Task: estimate the r2SCAN meta-GGA result for AgZrSi (#187).
Answer: calculated band gap 0.00 eV